First-principles data

Fe₅Co₄Ni (space group P4/m, tetragonal), (101) face, 10.3 Å thick by HSE -> computed band gap 0.00 eV